First-principles data

## AgCdScSe3 in Cm
PET-OMat-S (machine-learned potential) results
minimum optical phonon frequency ω_min at the Γ point (imaginary modes negative): 28.59 cm-1